Simulation summary

| Compound | Space group | lab value | Functional | Remark | Result |
|---|---|---|---|---|---|
| BaYS2F | P4/mmm | - | DFT (PBEsol) | - | m_h* (harmonic average over directions) 0.540 m0; shear modulus (VRH average) 37.42 GPa; aggregate Young's modulus Y (VRH) 94.85 GPa; C11 145.2 GPa; C12 32.76 GPa |
| yttrium oxide Y₂O | P6₃mc, hexagonal | - | DFT (r2SCAN) | - | E_form -1.97 eV per atom |
| bismuth iron oxide BiFeO₃ | R3̄c, rhombohedral | BiFeO3 (R3c): ordered moment = 3.75 μB (for Fe) | DFT (PBEsol) | - | density of electronic states g(E) within roughly 0.2 eV on either side of the Fermi level 0.601 states/eV per atom; spin polarization around the Fermi energy -67.02 %; largest local spin magnetic moment μ_spin 2.649 μ_B |
| Nb₂MoAu intermetallic | Fm3̄m, cubic | - | DFT (PBEsol) | - | min. optical phonon freq. at Γ (imag. as negative) 121.3 cm-1 |
| TiV₂Ga₃ intermetallic | Cmmm, orthorhombic | - | DFT (PBEsol) | without LO-TO splitting | highest Γ-point phonon frequency 314 cm-1 |
| Sn2STeSe2 | Cm | - | HSE06+D3(BJ) | - | mean atomic volume 31.5 A^3/atom |
| cadmium mercury zinc selenide CdHgZnSe₃ | Pmm2, orthorhombic | - | DFT (r2SCAN) | - | m_h* (harmonic average over directions) 0.153 m0 |
| Zn4SnSiO8 | I-4 | - | DFT (r2SCAN) | without LO-TO splitting | highest Γ-point phonon frequency 868 cm-1 |
| europium rhodium silicide EuRhSi | P4/nmm, tetragonal | - | DFT (PBEsol) | - | min. optical phonon freq. at Γ (imag. as negative) 91.88 cm-1 |
| Ba₄Co₂Ag₂CN | I4/mmm, tetragonal | - | AM05 | - | density of electronic states g(E) within roughly 0.4 eV on either side of the Fermi level 0.642 states/eV per atom; highest Gamma-point phonon wavenumber of the calculated cell 800.1 cm-1 |
| Ag3PS4 | P-43m | - | DFT (PBEsol) | - | shear modulus (VRH average) 14.61 GPa; aggregate Young's modulus Y (VRH) 40.81 GPa; C11 78.98 GPa; C12 59.02 GPa; C44 18.87 GPa; Poisson's ratio (Voigt–Reuss–Hill average) 0.396 |
| Ca₄GeTe₅ | I4/mmm, tetragonal | - | DFT (PBEsol) | doubtful | average electronic part of the relative permittivity 12.50; long-wavelength index of refraction (isotropic average) 3.535 |